DFT results

Task: estimate the unimolecular rate theory on r²SCAN-D4//PBE0-D3(BJ) result for gaseous Al(N(CH3)2)2(CH3) (10 Pa partial pressure, N₂ buffer gas at 100 Pa) (remark: the same calculation in ωB97M-V missed its lab check on main-group rates).
Answer: log10 of the total one-step unimolecular decomposition rate in s⁻¹ (300 °C) -1.3 and log10 of the total one-step unimolecular decomposition rate in s⁻¹ (400 °C) 0.9

Q: What does unimolecular rate theory on ωB97M(2)//PBE0-D3(BJ) give for gaseous Al(N(CH3)2)2(Me-amd) (10 Pa in 100 Pa of N2, Me-amd: N,N'-dimethylacetamidinate) (remark: the same calculation in ωB97M-V missed its lab check on main-group rates)?
A: The log10 of the total one-step unimolecular decomposition rate in s⁻¹ (400 °C) is -1.8.